Simulation summary

compound	symmetry	functional	average Bader volume per La atom [Å3]	average Bader volume per Mg atom [Å3]	average Bader volume per Sn atom [Å3]
La5Mg2Sn	I4/mmm, No. 139	r2SCAN meta-GGA	31.6	28.6	43.8